When Ag12In3Bi (Im-3m) (-1.2% uniaxial strain along [001]) is calculated with PET-OMAD-S (machine-learned potential), the cell volume per atom is 18 Å³ per atom.

We ran DFT-r2SCAN on Na2InGaTe4 (Amm2) and found that its cell volume per atom is 36 Å³ per atom.